First-principles data

With vdW-DF3-opt1, we obtain for cubic Na₃Sb (space group Fm-3m, no. 225) (under uniaxial strain of -1% in the [001] direction) a strain energy of 0.082 meV per atom and a uniaxial stress (+ tensile, − compressive) of -0.097 GPa.

Calculations on La₂CuAl (space group Pmm2, no. 25) with mBEEF yield an electronic density of states near the Fermi level (within about 0.2 eV) of 0.720 states/eV per atom and a mean carrier speed at the Fermi energy of 2.958 10⁵ m/s.

With PET-OMAD-S (machine-learned potential), we obtain for Zr₃CN₂ (space group Cm, no. 8) a modulus of rigidity (Hill average) of 84.78 GPa, a Hill-averaged Young's modulus of 223.8 GPa, a Poisson's ratio νH in the Hill approximation of 0.320, a longitudinal sound speed in the polycrystalline material of 6.763 km/s, a transverse sound velocity vt of the polycrystalline aggregate of 3.482 km/s and a Debye temperature from elastic wave velocities of 501.3 K.

Calculations on Al₂PAs (space group Pmc2₁, no. 26) (under uniaxial strain of +0.5% in the [100] direction) with r²SCAN yield a cell volume per atom of 21.7 A^3/atom.

Calculations on Ta₃NbGa₂B₂ (space group Cm, no. 8) with GGA-PBEsol yield a longitudinal sound speed in the polycrystalline material of 5.411 km/s, a transverse sound velocity vt of the polycrystalline aggregate of 3.156 km/s and a Debye temperature from elastic wave velocities of 425.4 K.

Calculations on In₅P₃As₂ (space group R3m, no. 160) with LDA yield a cell volume per atom of 26.0 A^3/atom.

With r2SCAN+rVV10, we obtain for ZrHfS3Te (space group P3m1) (+0.5% biaxial strain in the (0001) plane) a lattice strain perpendicular to the (0001) planes of -0.328 %.

With GGA-PBEsol, we obtain for InAl3N3As (space group R3m) (+1.5% biaxial strain in the (0001) plane, other dimensions held) an electronic density of states near the Fermi level (within about 0.2 eV) of 0.149 states/eV per atom, a strain energy of 4.764 meV per atom and an avg. in-plane stress (+ = tension) of 3.419 GPa.

Calculations on ZrTiN (space group Cmmm) with rSCAN (remark: doubtful: it includes the strain energy of another functional's geometry) yield a heat of formation of -1.43 eV/atom.

With PET-OMAD-S (machine-learned potential), we obtain for Ga₂AlPAs₂ (space group I-4m2, no. 119) a bulk modulus K of 69 GPa.

Calculations on Al4P2AsSb (space group P3m1) (on the lattice of Ga4P2AsSb) with HSE yield a computed Eg (direct) of 1.165 eV.

With rVV10, we obtain for HgGeS (space group P3m1) (+2.4% biaxial strain in the (0001) plane, other dimensions held) (remark: without LO-TO splitting) a top zone-centre optical mode of 326 1/cm.

Calculations on Au₃NbSe₂Te₂ (space group Cmm2, no. 35) with optB88-vdW yield a computed Eg (direct) of 1.098 eV.

With DSH, we obtain for Ca₄P₂ClBr (space group P2/m, no. 10) a computed Eg (direct) of 2.952 eV.

Calculations on KMg₂InSe₂S₂ (space group Fmm2, no. 42) with r²SCAN yield a computed energy band gap of 2.52 eV.

Calculations on Y₂ZrAs₃ (space group I4/mmm, no. 139) with LDA yield a heat of formation of -1.47 eV/atom.

Calculations on Ga₇P₃Bi₃Sb (space group R3m, no. 160) with SevenNet-l3i5 (machine-learned potential) yield a bulk modulus K of 49 GPa.

Calculations on NiAlCu2 (space group I-4m2) with HSE yield an electronic density of states near the Fermi level (within about 0.2 eV) of 0.319 states/eV per atom and a mean carrier speed at the Fermi energy of 9.582 10⁵ m/s.

Calculations on 2H-YCuO₂ (space group P6₃/mmc, no. 194) (under uniaxial strain of +0.8% in the [0001] direction) with r²SCAN yield a computed Eg (direct) of 3.030 eV.

Calculations on CaMg₂La (space group Fm-3m, no. 225) with GGA-PBEsol yield a heat of formation of -0.10 eV/atom.

With SevenNet-0 (machine-learned potential), we obtain for TiTa₂Sb (space group P4₂/mmc, no. 131) a frequency of the lowest Γ-point optical mode (negative values denote imaginary frequencies) of 99.42 1/cm.

Calculations on KMg₄SbBi₂ (space group P4/mmm, no. 123) (under uniaxial strain of +1.6% in the [001] direction) with GGA-PBEsol (remark: without LO-TO splitting) yield a top zone-centre optical mode of 263 1/cm.

With GGA-PBEsol, we obtain for AlTlBiAsTe4 (space group P2/m) (remark: doubtful: the cell and its end members may not have kept one structure) an enthalpy of mixing ΔH_mix from the P2/m end members Tl₂BiAsTe₄ and Al₂BiAsTe₄ of 62.31 meV per atom.

Calculations on VZn₂Ga (space group P4/mmm, no. 123) with vdW-DF2 yield a c13 of 52.91 GPa, a c33 of 156.9 GPa, a c44 of 59.03 GPa, a Poisson's ratio νH in the Hill approximation of 0.247, a longitudinal sound speed in the polycrystalline material of 4.910 km/s and a transverse sound velocity vt of the polycrystalline aggregate of 2.847 km/s.

With MACE-MPA-0 (machine-learned potential), we obtain for YBC (space group P-6m2) a cell volume per atom of 10.5 A^3/atom.

With r2SCAN+rVV10, we obtain for MnNi₃Ga₂ (space group P-3m1, no. 164) a heat of formation of -0.39 eV/atom.

Calculations on Cd₃Sn₃Se₂Te₄ (space group C2/m, no. 12) (same cell size and shape as Pb₃Sn₃Se₂Te₄) with HISS (remark: doubtful) yield a computed energy band gap of 0.38 eV.

Calculations on Ag₂HgGeS₂Se₂ (space group C2, no. 5) with MACE-MPA-0 (machine-learned potential) yield a modulus of rigidity (Hill average) of 12.06 GPa, a Hill-averaged Young's modulus of 33.17 GPa, a Poisson's ratio νH in the Hill approximation of 0.375, a longitudinal sound speed in the polycrystalline material of 3.238 km/s, a transverse sound velocity vt of the polycrystalline aggregate of 1.448 km/s and a Debye temperature from elastic wave velocities of 164.9 K.

Calculations on Cs₂Al₂P₂S (space group C2/m, no. 12) ((001) in-plane biaxial strain of +2%) with HSE yield a computed Eg (direct) of 2.765 eV, a strain energy of 5.381 meV per atom and an avg. in-plane stress (+ = tension) of 1.482 GPa.

With r²SCAN, we obtain for ZrTiSb₂ (space group R-3m, no. 166) a crystal density of 6.801 g/cm³, an avg. NN distance rNN of 2.830 angstrom, an a of 4.043 angstrom, a c-axis lattice parameter of 19.80 angstrom and an average Sb-site bond length (6 nearest neighbors) of 2.860 angstrom.

Calculations on Ag₂Zn₅Al (space group I4/mmm, no. 139) with MACE-MPA-0 (machine-learned potential) yield a bulk modulus K of 73 GPa.

With HSE, we obtain for InAlGa₂P₄ (space group Pmm2, no. 25) a computed energy band gap of 2.18 eV.